Calculated properties

Q: What does DFT (PBEsol) give for CaAl2Te2Se2 [Pnc2]?
A: The bulk modulus is 32 GPa.

Q: What does hybrid DFT (HSE06) give for tetragonal TiAuZn2 [No. 123]?
A: The bulk modulus is 120 GPa.

Q: What does PET-OMAD-S (machine-learned potential) give for rhombohedral BaCdO2 [No. 166]?
A: The bulk modulus is 95 GPa.

Q: What does DFT (r2SCAN) give for cubic Mn3Si [No. 223] (remark: doubtful: the run may have ended in a false, metastable or unconverged electronic or spin state)?
A: The bulk modulus is 290 GPa.

Q: What does PET-OMAD-S (machine-learned potential) give for tetragonal ordered LaRuGe0.5Si0.5 [No. 99]?
A: The bulk modulus is 84 GPa.

Q: What does hybrid DFT (HSE06) give for cubic MgPt6Pd [No. 225]?
A: The bulk modulus is 229 GPa.

Q: What does DFT (PBEsol) give for tetragonal BaZnGaSi2 [No. 119]?
A: The bulk modulus is 66 GPa.

Q: What does DFT (PBEsol) give for cubic K3TlBr4 [No. 221]?
A: The bulk modulus is 17 GPa.

Task: estimate the hybrid DFT (HSE06) result for tetragonal CaNi2GaSi [No. 107].
Answer: bulk modulus 89 GPa

Q: What does MACE-MPA-0 (machine-learned potential) give for Nb5Cu [Cmmm]?
A: The bulk modulus is 167 GPa.

Q: What does r²SCAN+rVV10 give for trigonal ordered TiS0.25Te1.75 [No. 156]?
A: The bulk modulus is 33 GPa.

Task: estimate the SOGGA result for cubic Zn3PdCu4 [No. 229].
Answer: bulk modulus 154 GPa

Task: estimate the DFT (PBEsol) result for rhombohedral In7NAs6 [No. 160].
Answer: bulk modulus 59 GPa

Task: estimate the DFT (PBEsol) result for cubic Ti3CrN4 [No. 221].
Answer: bulk modulus 293 GPa

Q: What does PET-MAD-S 1.6 (machine-learned potential) give for orthorhombic ordered Mg0.25Zn0.75Se0.75Te0.25 [No. 38]?
A: The bulk modulus is 53 GPa.

Task: estimate the DFT (PBEsol) result for monoclinic ordered La3NSe1.5S0.5 [No. 5].
Answer: bulk modulus 90 GPa

Q: What does MACE-MPA-0 (machine-learned potential) give for Ag2AuIn [P4/mmm]?
A: The bulk modulus is 83 GPa.

Q: What does PET-OMat-S (machine-learned potential) give for Zr2TaNbGe2 [Immm]?
A: The bulk modulus is 147 GPa.

Q: What does DFT (r2SCAN) give for hexagonal AgCu2Ga [No. 187]?
A: The bulk modulus is 121 GPa.

Q: What does DFT (PBEsol) give for orthorhombic CsCdCuSe2 [No. 67]?
A: The bulk modulus is 20 GPa.

Task: estimate the hybrid DFT (HSE06) result for cubic NiCuAl2 [No. 225].
Answer: bulk modulus 148 GPa

Task: estimate the DFT (PBEsol) result for MnFeCoSn [Pmmm].
Answer: bulk modulus 166 GPa

Q: What does DFT (PBEsol) give for TiRu2Al3 [Pm]?
A: The bulk modulus is 150 GPa.

Q: What does DFT (PBEsol) give for FePd5 [P-62m]?
A: The bulk modulus is 201 GPa.